Computed values

BaVF6 (R-3m) by revPBE0 (remark: without LO-TO splitting) -> highest optical phonon frequency at Γ 622 cm-1
Ti2NbMoAl4 (Pmmm) by PBEsol -> theoretical energy band gap 0.0 eV